Simulation summary

formula & case & theory & remark & coverage-induced change in adsorption energy from the clean surface (positive if weaker) [eV] \\
\hline
NH$_2$NH adsorbed on the MeCp-precovered Ir(211) surface (1.6 MeCp/nm²) & 1.82 nm² cell & RPBE//rev-vdW-DF2 & the same calculation in rev-vdW-DF2 missed its lab check on clean surfaces; the clean surface's cell may differ in width & 0.22 \\
HCl adsorbed on the Mo(321) surface precovered with 7.2 × 10^14 Cl atoms/cm² & 1.11 nm² cell & r2SCAN+rVV10//rev-vdW-DF2 & the same calculation in rev-vdW-DF2 missed its lab check on clean surfaces; an adsorbed state may be short-lived; it binds differently on the clean surface & 0.26 \\
H$_2$ adsorbed on PF$_3$-precovered Ru(0001) with 2.9 PF$_3$ per nm² & 1.02 nm² cell & optB88-vdW//rev-vdW-DF2 & the same calculation in rev-vdW-DF2 missed its lab check on clean surfaces; it may split as it lands & -0.02 \\
SiH$_3$Cl adsorbed on Si-terminated CoSi$_2$(111) precovered with 1.3 iPr-amd per nm² & 1.49 nm² cell, iPr-amd: N,N'-diisopropylacetamidinate & optB88-vdW//rev-vdW-DF2 & the same calculation in rev-vdW-DF2 missed its lab check on clean surfaces; the clean surface's cell may differ in width & -0.13 \\
AlH(CH$_3$)$_2$ on Al/Ir-terminated IrAl(110) with 7.8 preadsorbed Cl atoms/nm² & 1.02 nm² cell & RPBE//rev-vdW-DF2 & the same calculation in rev-vdW-DF2 missed its lab check on clean surfaces; an adsorbed state may be short-lived; it may split as it lands; a bond is so stretched that an adsorbate may be little more than its pieces; it binds differently on the clean surface & 1.44 \\
Rh(CH$_2$CHCH$_2$)$_3$ adsorbed on NH-precovered Rh(111) with 3.8 NH per nm² & 1.57 nm² cell & optB88-vdW//rev-vdW-DF2 & the same calculation in rev-vdW-DF2 missed its lab check on clean surfaces; it may split as it lands & 0.72 \\
Mo((CH3)3CN)2(N(CH3)2)2 adsorbed on Si-terminated tetragonal MoSi2(112) precovered with 2.4 N(CH3)2 per nm² & 1.65 nm² cell & rev-vdW-DF2 & this method missed its lab check on clean surfaces; it binds differently on the clean surface & 0.90 \\
AlH(CH$_3$) adsorbed at Al/Sc-terminated Al$_3$Sc(111) with 2.5 nm⁻² of pre-adsorbed Me-amd & 2.03 nm² cell, Me-amd: N,N'-dimethylacetamidinate & r2SCAN+rVV10//rev-vdW-DF2 & the same calculation in rev-vdW-DF2 missed its lab check on clean surfaces; an adsorbed state may be short-lived; the clean surface's cell may differ in width & 0.13 \\
SiH$_3$Cl adsorbed on a Ni/Si-terminated NiSi(111) slab already carrying 0.6 iPr-dad per nm² & 1.54 nm² cell, iPr-dad: 1,4-diisopropyl-1,4-diazabutadiene & optB88-vdW//rev-vdW-DF2 & the same calculation in rev-vdW-DF2 missed its lab check on clean surfaces; an adsorbed state may be short-lived; the clean surface's cell may differ in width & -0.05 \\
Ti(N(CH3)2)3Cp adsorbed on Si-terminated C54-TiSi2(111) precovered with 3.3 N(CH3)2 per nm² & 1.82 nm² cell & RPBE//rev-vdW-DF2 & the same calculation in rev-vdW-DF2 missed its lab check on clean surfaces; it binds differently on the clean surface & -0.04 \\
SiHCl3 adsorbed on Si-terminated Mo3Si(110) precovered with 3.7 PF3 per nm² & 1.35 nm² cell & rev-vdW-DF2 & this method missed its lab check on clean surfaces; it binds differently on the clean surface & -0.06 \\
adsorbed TaCl$_5$ on the aluminum-terminated (110) surface of Al$_3$Ta already bearing 5.0 C$_2$H$_5$ per square nanometer & 1.4 nm² cell & r2SCAN+rVV10//rev-vdW-DF2 & the same calculation in rev-vdW-DF2 missed its lab check on clean surfaces; it binds differently on the clean surface & 2.11 \\
Al(CH3)2 adsorbed on Al-terminated θ-CuAl2(001) precovered with 6.8 I per nm² & 1.46 nm² cell & rev-vdW-DF2 & this method missed its lab check on clean surfaces; it binds differently on the clean surface & -0.32 \\
Al(N(CH3)2)3 adsorbed on Al-terminated RuAl(100) precovered with 6.2 CO per nm² & 1.61 nm² cell & RPBE//rev-vdW-DF2 & the same calculation in rev-vdW-DF2 missed its lab check on clean surfaces; an adsorbed state may be short-lived; it binds differently on the clean surface & 2.07 \\
SiH3N(CH3)2 adsorbed on Si-terminated IrSi(011) (axes b < a < c) precovered with 2.5 CH2CHCH2 per nm² & 1.57 nm² cell & RPBE//rev-vdW-DF2 & the same calculation in rev-vdW-DF2 missed its lab check on clean surfaces; the layer rearranges into a higher form than its reference, and a lower one may exist; it may split as it lands; a pose with a barely broken bond is lower; an adsorbed state may be short-lived & 1.69 \\
adsorbed Si$_2$H$_6$ on the Si-terminated (10$\bar{1}$2) surface of NbSi$_2$ at a preadsorbed Si coverage of 13.7 atoms nm⁻² & 1.53 nm² cell & optB88-vdW//rev-vdW-DF2 & the same calculation in rev-vdW-DF2 missed its lab check on clean surfaces; an adsorbed state may be short-lived; it may split as it lands; the layer has a lower arrangement that the search missed; it binds differently on the clean surface & 0.28 \\
Ni(CH2CHCH) adsorbed on Al/Ni-terminated NiAl(110) precovered with 6.4 Al(CH3) per nm² & 0.94 nm² cell & optB88-vdW//rev-vdW-DF2 & the same calculation in rev-vdW-DF2 missed its lab check on clean surfaces; the layer rearranges into a higher form than its reference, and a lower one may exist; an adsorbed state may be short-lived; it binds differently on the clean surface & 0.31 \\
SiCl$_4$ on Co/Si-terminated CoSi(100) with 6.8 preadsorbed Cl atoms/nm² & 1.17 nm² cell & r2SCAN+rVV10//rev-vdW-DF2 & the same calculation in rev-vdW-DF2 missed its lab check on clean surfaces; the slab's lower magnetic state isn't used; it binds differently on the clean surface & 0.34 \\
SiH$_2$I$_2$/RhSi(011) (MnP-type, b < a < c setting, Si-terminated) with 15.2 F/nm² preadsorbed & 1.58 nm² cell & optB88-vdW//rev-vdW-DF2 & the same calculation in rev-vdW-DF2 missed its lab check on clean surfaces; the surface itself rearranges; the layer rearranges into a lower form than its reference; an adsorbed state may be short-lived; it may split as it lands; the layer has a lower arrangement that the search missed; may include a further rebuilding of the surface; the layer is metastable; it binds differently on the clean surface & 0.25 \\
adsorbed Al(CH$_3$)$_2$ on the Al-terminated (110) surface of Al$_3$Ti at a preadsorbed Al coverage of 17.1 atoms nm⁻² & 1.4 nm² cell & optB88-vdW//rev-vdW-DF2 & the same calculation in rev-vdW-DF2 missed its lab check on clean surfaces; an adsorbed state may be short-lived & 0.29 \\
adsorbed SiH$_3$SiH$_2$SiH$_2$ on the silicon-terminated (10$\bar{1}$2) surface of TaSi$_2$ already bearing 7.9 CH$_3$ per square nanometer & 1.53 nm² cell & optB88-vdW//rev-vdW-DF2 & the same calculation in rev-vdW-DF2 missed its lab check on clean surfaces; the surface itself rearranges; the layer rearranges into a higher form than its reference, and a lower one may exist; an adsorbed state may be short-lived; the layer has a lower arrangement that the search missed & 1.39 \\